DFT results

We ran DFT-PBE on Al2Co2Ti in I4/mmm and found that its lowest zone-centre optic mode frequency (negative when imaginary) is 157.6 1/cm.
We ran DFT-PBEsol on SnTa3 in Pm-3m and found that its crystal density is 15.07 g/cm^3, its ⟨d_NN⟩ is 2.954 Å, its lattice parameter along the a axis is 4.177 Å and its mean bond length between the Ta site and its 12 nearest neighbours is 2.954 Å.